{"formula": "OH-terminated α-cristobalite SiO2(101) bearing 4.9 single Si–OH groups per square nanometer", "case": "C atom (in C6H15O3Si; bonded to 3 H and C; one of 3 alike) of the adsorbed product of the step O-H* + Si(OEt)4 → O-Si(OEt)3* + EtOH, θ = 0.61 nm⁻²", "xc": "r²SCAN on r²SCAN+rVV10 geometries", "remark": "the product may have lower forms", "ground-state partial charge on C from Bader analysis [e]": 0.05, "final-state Bader charge of C, including the core-hole charge [e]": -1.09, "number of electrons gained by the adsorbate on core-hole formation from Bader analysis, which overestimates the charge transfer": 0.05}
{"formula": "amorphous HfO2 surface at a coverage of 6.7 OH per nm²", "case": "C atom (bonded to 3 H and Si; one of 2 alike) of intact adsorbed SiMe2(NMe2)2, θ = 0.84 nm⁻²", "xc": "r²SCAN on r²SCAN+rVV10 geometries", "remark": "one small patch, and a learned potential made the glass", "ground-state partial charge on C from Bader analysis [e]": -0.79, "final-state Bader charge of C, including the core-hole charge [e]": -1.42, "number of electrons gained by the adsorbate on core-hole formation from Bader analysis, which overestimates the charge transfer": 0.09, "full span of initial-state C 1s XPS shifts within the set of like atoms (highest − lowest) [eV]": 0.25}
{"formula": "clean Ru(0001) surface", "case": "C atom (bonded to 3 H and C; one of 2 alike) of intact adsorbed iPrOH, θ = 0.99 nm⁻²", "xc": "r²SCAN on r²SCAN+rVV10 geometries", "ground-state partial charge on C from Bader analysis [e]": 0.01, "final-state Bader charge of C, including the core-hole charge [e]": -1.11, "number of electrons gained by the adsorbate on core-hole formation from Bader analysis, which overestimates the charge transfer": 0.33, "full span of initial-state C 1s XPS shifts within the set of like atoms (highest − lowest) [eV]": 0.19}